Computed values

According to N12, Mg₄PdAg (P4/mmm) has a bulk modulus of 63 GPa. According to SCAN, ScGaN₂ (P3̄m1) (at the lattice parameters of ScAlN₂) has a calculated band gap of 0.81 eV. When Cu3Zn (phase not stated) is measured, the formation enthalpy is -30.1 kJ/mol (298 K). According to DFT (r2SCAN), Cu₃Zn (Pmm2) has a formation energy of -0.06 eV per atom. According to DFT (LDA), Sn₂WMoSe₈ (P3m1) (at the lattice parameters of Sn₂WMoS₈) has a calculated band gap of 0.00 eV. At the DFT-PBEsol level, CaPbTe2 (P4/mmm) shows a volume of 32.5 Å³ per atom. According to hybrid DFT (HSE06), MgSc2HfO6 (R3) has a highest zone-centre vibration of the computed cell of 680.5 cm⁻¹. According to DFT-PBEsol, NiCu₄ (I4/m) has a volume of 11.1 Å³ per atom. At the DFT-PBEsol level, LiYTe₂ (P4/mmm) shows an elastic Debye temperature of 240.4 K. According to WC, WV₂ (I4₁/amd) has a density of states within about 0.4 eV of the Fermi level of 0.674 states/eV per atom. According to LDA+SOC, MoPt₂Ni (P4/mmm) has a calculated band gap of 0.00 eV. At the HISS+SOC level, AlB3N3As (R3m) shows a density of states within about 0.2 eV of the Fermi level of 0.077 states/eV per atom. At the SevenNet-0 (machine-learned potential) level, TaSi5C4Ge2 (P3m1) shows a formation energy of 0.10 eV per atom.